First-principles data

Compound  System  Theory  Remark  Result
amorphous Si2N2O (1.7 NH2/nm², 3.4 OH/nm², 3.4 NH/nm²)  tetrakis(dimethylamido)hafnium adsorbed, in-plane cell area 1.18 nm²  HSE06-D3(BJ)//r2SCAN+rVV10  not checked against measurements; crowded by its periodic images; one patch of a glass that a learned potential made; the adsorbed molecule has a nearly broken bond; the slab has a lower form  adsorption energy for molecular (undissociated) adsorption, negative if favourable -1.50 eV
methylated amorphous SiO2 (a model of SiOCH), with 2.8 Si-CH3 and 1.4 OH per nm²  phenylphosphonic acid adsorbed, 1.45 nm² cell, gas at 10 Pa  transition-state theory on ωB97M-V//r2SCAN+rVV10  not checked against measurements; one patch of a glass that a learned potential made; the slab may have a lower form  log10 of the equilibrium site occupancy (fraction of sites) by the intact molecule at 250 °C, neglecting reactions -1.7